NbSSe (No. 187), (0001) biaxial strain, ε = -1.5% by PBE+D3(BJ) → lattice parameter a 3.308 angstrom, unit cell dimension c 23.89 angstrom, mass density 5.983 g cm⁻³, mean nearest-neighbour (NN) spacing 2.518 angstrom, shortest center-to-vertex distance in the Se coordination polyhedron 2.572 angstrom, maximum first-shell bond length around selenium 2.573 angstrom
Co6TiSiGe5 (No. 183), under 15 GPa by DFT (PBEsol) → lattice parameter a 4.812 angstrom, unit cell dimension c 7.518 angstrom, mass density 8.731 g cm⁻³, mean nearest-neighbour (NN) spacing 2.367 angstrom, shortest center-to-vertex distance in the Co coordination polyhedron 2.330 angstrom, maximum first-shell bond length around cobalt 2.505 angstrom
ordered In0.75Ga0.25N (No. 6), (001) biaxial strain, ε = -0.75% by DFT (PBE) → lattice parameter a 5.616 angstrom, cell length b 3.458 angstrom, unit cell dimension c 6.102 angstrom, mass density 6.591 g cm⁻³, mean nearest-neighbour (NN) spacing 2.069 angstrom, shortest center-to-vertex distance in the N coordination polyhedron 1.963 angstrom
FeAu7 (No. 229) by DFT (PBE) → lattice parameter a 6.535 angstrom, mass density 17.07 g cm⁻³, mean nearest-neighbour (NN) spacing 2.830 angstrom
ordered RuGe0.5Si0.5 (No. 4) by DFT (PBE) → lattice parameter a 4.807 angstrom, cell length b 4.816 angstrom, unit cell dimension c 4.825 angstrom, mass density 9.005 g cm⁻³, mean nearest-neighbour (NN) spacing 2.427 angstrom, angle β between the conventional lattice vectors a and c 91.05 degrees
LaY2LuO6 (Cm), -0.75% biaxial strain in the (100) plane by DFT (PBE) → lattice parameter a 13.55 angstrom, cell length b 3.518 angstrom, unit cell dimension c 6.709 angstrom, mass density 6.781 g cm⁻³, mean nearest-neighbour (NN) spacing 2.233 angstrom, shortest center-to-vertex distance in the O coordination polyhedron 2.174 angstrom
Pd4GeSi3 (Pm), +1.2% biaxial strain in the (001) plane by DFT (PBEsol) → lattice parameter a 5.711 angstrom, cell length b 3.479 angstrom, unit cell dimension c 6.062 angstrom, mass density 8.033 g cm⁻³, mean nearest-neighbour (NN) spacing 2.451 angstrom, shortest center-to-vertex distance in the Ge coordination polyhedron 2.508 angstrom
Cs3FeF6 (No. 225) by PBE+U → lattice parameter a 9.620 angstrom
WMoP2Cl2 (P-6m2), at 6 GPa by PBE+D3(BJ) → lattice parameter a 2.964 angstrom, unit cell dimension c 12.29 angstrom, mass density 7.330 g cm⁻³, mean nearest-neighbour (NN) spacing 2.473 angstrom, shortest center-to-vertex distance in the P coordination polyhedron 2.443 angstrom, maximum first-shell bond length around phosphorus 2.443 angstrom
InGaAsP (No. 31) by DFT (PBEsol) → lattice parameter a 4.080 angstrom, cell length b 8.154 angstrom, unit cell dimension c 5.764 angstrom, mass density 5.030 g cm⁻³, mean nearest-neighbour (NN) spacing 2.423 angstrom
ordered Hf0.5Ti0.5O2 (No. 119), under 10 GPa by DFT-LDA → lattice parameter a 3.819 angstrom, unit cell dimension c 9.651 angstrom, mass density 6.850 g cm⁻³, mean nearest-neighbour (NN) spacing 1.935 angstrom, shortest center-to-vertex distance in the O coordination polyhedron 1.923 angstrom, maximum first-shell bond length around oxygen 2.099 angstrom; vs expt.: Hf0.5Ti0.5O2 (Pbcn) at ambient pressure: density 7.21 g/cm³
WMo5N6 (No. 12), +2% uniaxial strain parallel to [001] by DFT (PBEsol) → lattice parameter a 14.63 angstrom, cell length b 2.816 angstrom, unit cell dimension c 5.778 angstrom, mass density 10.43 g cm⁻³, mean nearest-neighbour (NN) spacing 2.167 angstrom, shortest center-to-vertex distance in the W coordination polyhedron 2.162 angstrom